Simulation summary

[r2SCAN] MgHg4S5 (P3m1), -3% uniaxial strain along [1-100], other dimensions held (remark: doubtful: the gap is so narrow that the bands may be crossed or inverted): calculated Eg (direct) = 0.103 eV
[MGGAC] VCoSb (F-43m), spin-parallel state: highest spin moment of any atom = 1.683 μ_B
[rVV10] AgSbS₁₆F₆ (C2/c), at a pressure of 2 GPa: calculated Eg = 2.1 eV
[r2SCAN+D3(BJ)] W₄S₄Te₃Se (Cm), uniaxial strain ε = -1.6% along [010]: lattice parameter along the a axis = 27.14 Å, lattice parameter b = 3.255 Å, unit-cell parameter c = 5.742 Å, ρ = 8.874 g/cm^3, mean NN distance = 2.515 Å, shortest W–X distance (X in the first shell) = 2.428 Å
[BEEF-vdW] Sr₂SnIrO₆ (C2/m): D(E) averaged from about 0.2 eV below to about 0.2 eV above EF = 0.469 states/eV per atom, electron spin polarization in an energy window around EF = -69.77 %, highest spin moment of any atom = 0.584 μ_B
[r2SCAN] Nb₃Au₅ (P4/mmm): D(E) averaged from about 0.2 eV below to about 0.2 eV above EF = 0.721 states/eV per atom
[PBEsol+D3(BJ)] perovskite RbCaH₃, (001) in-plane biaxial strain of +1.6%: energy relative to the unstrained structure = 1.840 meV/atom, mean in-plane stress (negative in compression) = 1.029 GPa
[LAK] TiSn₃S₇Se (R3m): electron band mass = 0.60 m0